## C (Fd-3m), interstitial C next to interstitial C, charge -1, spin 1/2, about C1 symmetry, nucleus: C with 3 C at 1.49 to 1.54 Å, with the most spin
DD-PBE0 on HSE06 geometries results
¹³C Fermi contact term a: 232 MHz
dipolar part of the ¹³C hyperfine interaction, (A∥ − A_iso)/2: 35.7 MHz
spin density integrated over the atom's Voronoi cell: 0.328 electrons

## 4H-silicon carbide, V(C) defect, 4H polytype, charge -1, spin 1/2, on the quasi-cubic site of C, about Cs symmetry, nucleus: C with 4 Si at 1.87 to 1.93 Å, 1.93 Å from the atom with the most spin, mean of 2 alike
hybrid DFT (HSE06) results
¹³C Fermi contact term a: 40.6 MHz
dipolar part of the ¹³C hyperfine interaction, (A∥ − A_iso)/2: 4.98 MHz
spin density integrated over the atom's Voronoi cell: 0.058 electrons
N_s↑ − N_s↓ in the atom's PAW sphere: 0.006 electrons
l = 1 component of the spin population in the atom's PAW sphere: 0.025 electrons